First-principles data

GAM gives the Ca(Au) (q = 0) defect in cubic BaCaAu2 (Fm-3m, cubic) (32 atoms per supercell) a density of states within about 0.4 eV of the Fermi energy of 0.660 states/eV per atom.
DFT-r2SCAN gives the v(Sc) (q = 0) defect in cubic ScCo2 (Fd-3m, cubic) (24 atoms per supercell) a density of states within about 0.4 eV of the Fermi energy of 0.843 states/eV per atom, a degree of spin polarisation around E_F of -55.68 %, a net spin magnetization integrated over the cell of 19.19 μB and a maximum local spin moment of 1.790 μB.